DFT results

PBEsol predicts that a zirconium-on-hafnium substitution (Zr(Hf)) (site 1 of 2) in TiHf2N3 (P2_1/m) (25% Zr doping) has a DOS within ~0.4 eV of EF of 0.352 states/eV per atom.